First-principles data

Within PW91, cubic KLaTi2O6 (potassium lanthanum titanium oxide) (Fm-3m) is found to have an effective mass of electrons of 0.59 m₀.
The (11-20) surface of InAl2NP2 (P3m1) (7.5 Å film) was studied in LDA (remark: doubtful: it includes the strain energy of another functional's geometry), where its surface energy per unit area equals 0.48 J/m^2.